Simulation summary

## reduced-density amorphous InGaZnO4 (ρ = 5.53 g cm⁻³), O atom (bonded to 2 Ga and 1 Zn; 2.88 Å from the defect) at an O vacancy holding one H (charge +1; as H on metal; the missing O was bonded to 1 In, 1 Ga and 1 Zn; nearest metals Ga at 1.7 Å, Zn at 2.0 Å, In at 2.3 Å, Ga at 2.8 Å and Ga at 3.3 Å)
LAK on r2SCAN geometries results
remark: such values missed their lab check; a learned potential made the glass; includes a lasting rearrangement of the glass
C_Q (e²qQ/h) of ¹⁷O: 5.59 MHz